Q: What does r2SCAN give for the (001) face of BeZn3Se4 (I-42m) (terminated by half a layer of Zn, with 2 Se beneath, from the bulk band edges)?
A: The electron affinity is 3.1 eV.

Q: What does HSE06 give for the (100) face of NiZnP4O12 (C2/c) (terminated by O (out of PO), with half a layer of Ni, O, P (out of PO) and O beneath, from the bulk band edges)?
A: The electron affinity is 3.6 eV.

Q: What does r2SCAN give for the (130) face of FeCaOSe (Cmc21) (O-terminated, with Fe beneath, from the bulk band edges)?
A: The electron affinity is 2.7 eV.

Q: What does HSE06 give for the (10-14) face of InScO3 (R-3) (O-terminated, with 2 O beneath, from the bulk band edges)?
A: The electron affinity is 3.3 eV.

Task: estimate the r2SCAN result for the (001) face of Cu3Sr2O4Cl2 (I4/mmm) (terminated by half a layer of Cl, with Sr beneath, from the bulk band edges).
Answer: electron affinity 4.8 eV

Task: estimate the HSE06 result for the (100) surface of Sc2GeS4 (Pnma) (ending in S over Ge, from the bulk band edges).
Answer: electron affinity 3.7 eV

Task: estimate the r2SCAN result for the (010) face of lanthanum(III) molybdate (C2/c) (terminated by 2 O, with 4 O beneath, from the bulk band edges).
Answer: electron affinity 4.0 eV

Q: What does r2SCAN give for the (101) face of dipotassium pentafluoroaluminate (P4/mmm) (terminated by half a layer of KF, with 2 F beneath, from the bulk band edges)?
A: The electron affinity is 0.4 eV.

Q: What does HSE06 give for the (102) face of ZnSrAsF (P4/nmm) (ZnF-terminated, with As beneath, from the bulk band edges)?
A: The electron affinity is 2.4 eV.

Task: estimate the HSE06 result for the (10-11) surface of huntite-type YGa3(BO3)4 (R32) (ending in O over O and B, from the bulk band edges).
Answer: electron affinity 1.7 eV

Task: estimate the HSE06 result for the (10-14) face of calcite-type cobaltous carbonate (O-terminated, with CoCO beneath, from the bulk band edges).
Answer: electron affinity 3.1 eV

Task: estimate the HSE06 result for the (101) face of Ga2SrAs2 (P2/m) (Sr-terminated, with Ga beneath, from the bulk band edges).
Answer: electron affinity 2.2 eV